First-principles data

crystal; symmetry; case; method; remark; result
unsupported (110) slab of rutile TiO2 (space group P42/mnm) containing 4 cation layers; -; 2×1 supercell, 2 × (NH substituted for O) per 38 Å² cell on each surface; r2SCAN+rVV10; not checked against measurements; "surface stress component parallel to the 5.90 Å lattice vector (positive = tensile) -0.06 N/m; surface stress f⊥ (perpendicular to the 5.90 Å cell edge, positive for tension) 1.60 N/m; absolute shear surface stress along the 5.90 Å lattice vector 0.01 N/m"
gas-phase dissociation TiMe2⁺ → TiMe⁺ + CH3; -; -; ωB97M-V//ωB97X-D3(BJ); not checked against measurements; energy change on dissociation at 0 K 2.32 eV
carbon-depositing step CCC* → C2* + C* on mixed aluminum/cobalt-terminated CoAl(110); -; -; rev-vdW-DF2; "this method missed its lab check; the program warned about an electronic state"; activation barrier relative to the adsorbed reactant 1.19 eV
an isolated pair of neutral C and Cs atoms; -; lowest electronic state found, the interaction energy over the bare nuclei's repulsion; scalar-relativistic r2SCAN; not checked against measurements; "ratio of the interatomic potential to the unscreened nuclear Coulomb repulsion at 1 Å 0.0146; ratio of the interatomic potential to the unscreened nuclear Coulomb repulsion at 1.1 Å 0.0103; ratio of the interatomic potential to the unscreened nuclear Coulomb repulsion at 1.2 Å 0.00708; ratio of the interatomic potential to the unscreened nuclear Coulomb repulsion at 1.3 Å 0.00479; ratio of the interatomic potential to the unscreened nuclear Coulomb repulsion at 1.4 Å 0.00318; ratio of the interatomic potential to the unscreened nuclear Coulomb repulsion at 1.5 Å 0.00205"
clean ruthenium (0001) surface; -; ordered monolayer of the carboxylic acid C9H18O2 (R-COOH → RCOO* + ½ H2, R = octyl), molecular coverage 5.29 nm⁻², 1 per periodic cell; rev-vdW-DF2; "this kind of calculation missed its lab check; such changes were mostly too negative"; work function shift ΔΦ on coating -1.84 eV
4H-SiC; P63mc; interstitial H next to interstitial N, 4H polytype, charge +1, spin 1/2, about Cs symmetry, nucleus: N with 1 C at 1.35 Å and 2 Si at 1.75 to 1.77 Å, part of the defect and with the most spin; DD-PBE0 on HSE06 geometries; -; "¹⁴N isotropic hyperfine coupling constant 14.9 MHz; axial part b of the ¹⁴N hyperfine interaction (A∥ = a_iso + 2b) 23.5 MHz; quadrupolar coupling constant CQ for nitrogen-14 -1.21 MHz; N↑ − N↓ in the atom's Voronoi cell 0.436 electrons"
InP; -; hafnium on the indium site, +1 charge state, 1 × 10²⁰ defects per cm³, excluding phonon scattering by free carriers; HSE06 (partly with r2SCAN force constants) + T-matrix and Boltzmann transport; the same calculation in r2SCAN missed its lab check on dopants that give free carriers; "mode-averaged phonon scattering rate at 0.5 THz due solely to defect-induced mass disorder 0.015 ns⁻¹; mode-averaged phonon scattering rate at 1 THz due solely to defect-induced mass disorder 0.42 ns⁻¹; mode-averaged phonon scattering rate at 1.5 THz due solely to defect-induced mass disorder 8.0 ns⁻¹; mode-averaged phonon scattering rate at 2 THz due solely to defect-induced mass disorder 23 ns⁻¹; mode-averaged phonon scattering rate at 3 THz due solely to defect-induced mass disorder 11 ns⁻¹"
gaseous VOF2; -; name: difluorooxovanadium; ωB97M-V//ωB97X-D3(BJ); "not checked against measurements; unsure, as CCSD(T) disagrees"; vertical IE 10.92 eV
α-Al2O3; R-3c; Si on Al's site, charge 0, spin 1/2, about C3 symmetry; DD-PBE0 on HSE06 geometries; this charge is never the stable one; "total net spin on aluminum atoms 0.03 electrons; total net spin on oxygen atoms 0.45 electrons; total net spin on silicon atoms 0.52 electrons"
M-phase (P21/c) HfO2 (001) film with 6 layers of metal ions and vacuum on both sides; -; 2 H2O adsorbed on each surface per 26 Å² cell; LDA on r2SCAN+rVV10 geometries; "not checked against measurements; sensitive to the arrangement of H"; vacuum-level difference ΔE_vac between the two sides (absolute value) 0.01 eV
the Al-terminated θ-CuAl2(110) / 14.7 O atoms per nm² / Al2-terminated θ-CuAl2(110) junction; -; listed from the bottom up, close-packed rows parallel; PBEsol + Landauer transport; "the same calculation in r2SCAN missed its lab check on sharp joins of pure metals; an idealized interface; may not be converged; a lower structure may exist"; "specific resistance 12.4 fΩ m²; average probability of electron reflection 92.0 %; Landauer conductance divided by cross-sectional area 0.07394 ×10¹⁵ S/m²"
hydrogen-free silicon oxycarbide glass with 9 atomic percent carbon (simulated as Si42C10O64); -; reaction Si-O + H2 → Si-H + H-O of one molecule with one Si-O bond, site selected as typical, Si–O distance 1.61 Å, first shell of 4 O for the attacked Si and 2 Si for the leaving O, Si–O–Si = 129°; r2SCAN on r2SCAN+rVV10 geometries; "barely checked against measurements; the glass is a bond-switching model; probably about 0.2 eV too low, to judge by coupled cluster on molecules; the attacked bond doesn't fully break"; "transition state energy ETS (referenced to the free gas and pristine glass) 2.70 eV; energy barrier relative to the most stable pre-reaction complex at the bond 2.30 eV"
bare TiSi2(001) in the C54 phase; -; "reaction Hf(NMe2)4 → C8H23HfN4* + H* (by C-H scission; Hf(NMe2)4 = tetrakis(dimethylamido)hafnium) at a full inhibitor layer of pyridine (bound by pyridine → C5H4N* + H*; 3.8 per nm²), 1.57 nm² periodic slab model"; rev-vdW-DF2//r2SCAN+rVV10; "not checked against measurements; the slab has a lower form"; "ETS relative to the separated reactants 1.76 eV; activation barrier from the adsorbed state 2.36 eV; shift of the transition-state energy by the inhibitor, inhibited less uninhibited surface, each at its best site 4.01 eV; energy change of reaction from isolated reactants to adsorbed products 0.88 eV"
CdTe; F-43m; Se on Te's site at the coherent twin boundary on (111), rotation-type twin, total supercell charge 0; HSE06 on r2SCAN geometries; not checked against measurements; E_seg at the site nearest the fault plane, negative for binding -0.003 eV
InGaZnO4 in the amorphous phase; -; "O atom (bonded to 1 Ga and 2 Zn; 2.92 Å from the defect) at interstitial H (charge -1; as H on metal; nearest metals Zn at 1.7 Å, Zn at 1.7 Å, Ga at 2.8 Å, Zn at 3.4 Å and Ga at 3.5 Å)"; LAK on r2SCAN geometries; "such values missed their lab check; a learned potential made the glass; usually not the lowest form at this charge; includes a lasting rearrangement of the glass"; C_Q(¹⁷O) 2.44 MHz
calcium-doped ZrO2 in the polar Pca2_1 phase, Ca on 3.12% of cation sites with compensating V_O on 1.56% of O sites; -; (001)-oriented film at -1% epitaxial strain, biaxial, one Zr31CaO63 special quasirandom structure, uniform switching through the t-phase; DFT (PBEsol); not checked against measurements; "energy barrier to polarisation reversal, ΔEb 32.4 meV per formula unit; ΔE between final and initial polarization states, E_final − E_initial, with dopants kept on their original sites 14.7 meV per formula unit; c-axis spontaneous polarization, half the polarization change on switching 52.2 μC cm⁻²"
bare Ir(111) surface; -; reaction ZnEt2 → ZnEt* + Et* (dissociative adsorption), 1.02 nm² simulation cell; r2SCAN+rVV10; -; ZPE correction to the reaction energy, separated reactants → product 0.01 eV
Al(CH3CH(CH2)CH3)2(N(CH3)2) adsorbed on Al/Sc-terminated Al3Sc(111); -; -; RPBE//rev-vdW-DF2; the same calculation in rev-vdW-DF2 missed its lab check; "adsorption energy (negative values indicate binding) -0.05 eV; formation energy (reference phases: Al(s), CH4(g), NH3(g), H2(g)) 8.44 eV"
free-standing (100) slab of tetragonal (P42/nmc) Hf0.5Zr0.5O2 with 10 cation layers; -; orientation given in the axes of a 3.6 × 3.6 × 5.2 Å cell, Hf planes alternating with Zr planes, both faces clean; r2SCAN+rVV10; "the same calculation in HSE06 missed its lab check; it may have no barrier to the lower form; only metastable; the k-mesh can miss a band edge"; bulk-referenced ionization potential (average of the two surfaces) 7.10 eV
the reaction CHCCHCCH* → CHCCHCC* + H* on Al/Ir-terminated IrAl(110); -; -; rev-vdW-DF2; a much lower path may exist; "r(C···H) of the scissile bond in the transition structure 1.38 Å; abs(ν_imag) at the TS, rigid slab 407 1/cm; net Bader charge of the adsorbate at the transition state -1.35 e; ΔZPE‡ (forward) -0.16 eV"
O vacancy with added F near the amorphous Al2O3/amorphous In3GaZn2O8 interface; -; 2.2 Å from interface 1 on the amorphous Al2O3 side; r2SCAN meta-GGA; "one site in one model; not checked against measurements"; energy gain on capture of a free F atom (positive if bound) without change of the charge state +1 6.86 eV
amorphous In-Ga-Zn oxide (In:Ga:Zn = 2:2:1); -; "In atom (bonded to 5 O; 3.75 Å from the defect) at interstitial H (charge -1; as H on metal; nearest metals In at 1.8 Å, Ga at 2.7 Å, In at 2.9 Å, Ga at 3.3 Å and Ga at 3.7 Å)"; LAK on r2SCAN geometries; "such values missed their lab check, which had only other elements; a learned potential made the glass; usually not the lowest form at this charge; includes a lasting rearrangement of the glass"; nuclear quadrupole interaction constant C_Q(¹¹⁵In) 139 MHz
SiClN(C(CH3)(NCH3))(CH3) adsorbate on the Ni-terminated δ-Ni2Si(100) slab (bulk lattice constants b < a < c); -; -; r2SCAN+rVV10//rev-vdW-DF2; the same calculation in rev-vdW-DF2 missed its lab check; E_form relative to CH4, NH3, SiH4, HCl and H2 gases 1.15 eV
fully H-covered Si(111) (one terminal H per top Si); -; "C atom (in C3H9Si; bonded to 3 H and Si; one of 3 alike) of the adsorbed product of the step Si-H* + SiMe3(NMe2) → Si-SiMe3* + HNMe2, θ = 0.87 nm⁻²"; PBEsol ΔSCF on r2SCAN+rVV10 geometries; "its lab check passed, but had no case like this; the product may have lower forms"; binding energy Eb of the carbon 1s level with respect to the vacuum level of the surface without adsorbates (calibrated to one measured line) 288.76 eV